DFT results

Ge$_2$Sn$_2$STe$_3$ [P4mm] / GGA-PBEsol / volume 27.0 Å³/atom
La6NiSn2 [Fm-3m] / r²SCAN / volume 31.1 Å³/atom
CuI$_2$Br [P2$_1$/m] / GGA-PBEsol / volume 31.2 Å³/atom
Li8Rh4Al3Ga [P-43m] / LAK / volume 13.6 Å³/atom
Ni2Cu3Al3 [P-62m] / GGA-PBEsol / volume 12.3 Å³/atom
In$_2$Zn$_4$AsPN$_8$ [Pm] / GGA-PBEsol / volume 11.9 Å³/atom
Ni$_2$Cu$_2$Au$_5$ [Imm2] / SevenNet-0 (machine-learned potential) / volume 15.2 Å³/atom
Nb4AlB [P4/mcc] / r2SCAN+rVV10 / volume 15.5 Å³/atom
PdSc$_3$Ge$_3$ [C2/m] / MACE-MPA-0 (machine-learned potential) / volume 18.8 Å³/atom
TaTi$_2$NaO$_6$ [R$\bar{3}$] / N12 / volume 11.7 Å³/atom
Cu$_3$AlTi [R3m] / GGA-PBEsol / volume 13.0 Å³/atom
Ti$_2$Sn$_2$AuAg$_3$Te$_8$ [C2] / PET-MAD-S 1.6 (machine-learned potential) / volume 33.5 Å³/atom
Cd$_2$Ag$_4$SiGeS$_4$Se$_4$ [Amm2] / r²SCAN / volume 24.3 Å³/atom
Ga$_5$Co$_6$Fe [Cmmm] / PET-OMat-S (machine-learned potential) / volume 11.9 Å³/atom
SnPb$_4$Se$_3$S$_2$ [Cm] / GGA-PBEsol / volume 26.9 Å³/atom
HgZnCdMgS$_4$ [I$\bar{4}$] / r²SCAN / volume 23.2 Å³/atom
Ta4N3 [Fmmm] / r²SCAN / volume 11.8 Å³/atom
Al$_5$Sc$_4$Mg [P4/mmm] / r²SCAN / volume 19.1 Å³/atom
In$_3$AuCo$_2$Ni$_4$ [Pm] / r²SCAN / volume 15.6 Å³/atom
LaB4C4 [P-6m2] / r²SCAN / volume 13.0 Å³/atom
MgCa$_2$S$_3$ [Immm] / GGA-PBEsol / volume 20.8 Å³/atom
AlRuLa$_2$O$_6$ [R$\bar{3}$] / GGA-PBEsol / volume 11.5 Å³/atom
Te$_4$O$_6$Cl$_3$F [P1] / r2SCAN+D3(BJ) / volume 18.9 Å³/atom
Zn$_2$Au$_2$Ba$_3$As$_4$ [C2/m] / GGA-PBEsol / volume 25.4 Å³/atom